Q: What does r²SCAN+rVV10 give for NdIrPt2Be2 (No. 191)?
A: The atomic volume is 15.0 A^3/atom.

Task: estimate the r2SCAN result for Cs3NaGe4 (No. 63).
Answer: atomic volume 40.3 A^3/atom

Task: estimate the r2SCAN result for Ir2GaSi (No. 225).
Answer: atomic volume 13.6 A^3/atom

Task: estimate the r2SCAN result for LaIrB (Cmce).
Answer: atomic volume 19.1 A^3/atom